{"formula": "Mo2CrMn3", "sg": "R-3m", "xc": "MACE-MPA-0 (machine-learned potential)", "c44 [GPa]": 88.31, "ν_H": 0.314, "polycrystalline longitudinal sound velocity [km s⁻¹]": 6.059, "speed of sound (shear waves, polycrystal) [km s⁻¹]": 3.153, "Θ_D (elastic) [K]": 448.8}
{"formula": "AuInSn2", "sg": "P4mm", "xc": "PET-OMAD-S (machine-learned potential)", "c44 [GPa]": 6.74, "ν_H": 0.453, "polycrystalline longitudinal sound velocity [km s⁻¹]": 2.650, "speed of sound (shear waves, polycrystal) [km s⁻¹]": 0.774, "Θ_D (elastic) [K]": 92.02}
{"formula": "V2PdAuS4", "sg": "P-3m1", "xc": "PET-MAD-S 1.6 (machine-learned potential)", "c44 [GPa]": 23.87, "ν_H": 0.310, "polycrystalline longitudinal sound velocity [km s⁻¹]": 5.201, "speed of sound (shear waves, polycrystal) [km s⁻¹]": 2.728, "Θ_D (elastic) [K]": 357.3}
{"formula": "AgMn2GaSe4", "sg": "I-42m", "xc": "PET-OMat-S+D3(BJ) (machine-learned potential)", "remark": "not the ground state", "c44 [GPa]": 19.87, "ν_H": 0.386, "polycrystalline longitudinal sound velocity [km s⁻¹]": 3.824, "speed of sound (shear waves, polycrystal) [km s⁻¹]": 1.648, "Θ_D (elastic) [K]": 191.0}
{"formula": "Zn3Se2Te", "sg": "P3m1", "xc": "Stillinger-Weber (force field)", "c44 [GPa]": 25.52, "ν_H": 0.316, "polycrystalline longitudinal sound velocity [km s⁻¹]": 4.728, "speed of sound (shear waves, polycrystal) [km s⁻¹]": 2.451, "Θ_D (elastic) [K]": 280.3}
{"formula": "Y2GaAlC", "sg": "P4/mmm", "xc": "PET-OMat-S (machine-learned potential)", "c44 [GPa]": 65.78, "ν_H": 0.197, "polycrystalline longitudinal sound velocity [km s⁻¹]": 5.998, "speed of sound (shear waves, polycrystal) [km s⁻¹]": 3.685, "Θ_D (elastic) [K]": 450.5}
{"formula": "Ba2Sb", "sg": "Fm-3m", "xc": "rev-vdW-DF2", "c44 [GPa]": 6.02, "ν_H": 0.352, "polycrystalline longitudinal sound velocity [km s⁻¹]": 2.791, "speed of sound (shear waves, polycrystal) [km s⁻¹]": 1.333, "Θ_D (elastic) [K]": 124.9}
{"formula": "BaCaAs2", "sg": "P-6m2", "xc": "PET-OMAD-S (machine-learned potential)", "c44 [GPa]": 26.49, "ν_H": 0.263, "polycrystalline longitudinal sound velocity [km s⁻¹]": 3.954, "speed of sound (shear waves, polycrystal) [km s⁻¹]": 2.243, "Θ_D (elastic) [K]": 238.0}